Calculated properties

Compound	Space group	Theory	Volume per atom [Å³ per atom]
trigonal ScAl2Se4	P-3m1	r²SCAN+rVV10	24.2
tetragonal Na2BeI4	I-42m	r²SCAN+rVV10	42.0
Ti8Fe8Co15	F-43m	DFT-r2SCAN	12.6
TlGa11Sb12	P3m1	r²SCAN+rVV10	29.1
cubic zirconium pyrovanadate	Pa-3	DFT-r2SCAN	17.7
Al2CS	Pna21	r²SCAN+rVV10	15.2
monoclinic BaBiCl5	C2/c	HSEsol	35.5
NbSb3O8	Pc	DFT-r2SCAN	13.4
Mg5TeSe3S	P3m1	DFT-r2SCAN	21.0
Y2HfTa2Ge4	P21	DFT-r2SCAN	19.1
monoclinic Mn3V2O10	C2/m	r²SCAN+rVV10	13.5
orthorhombic TiSi2O6	Pbcn	DFT-HSE06	11.5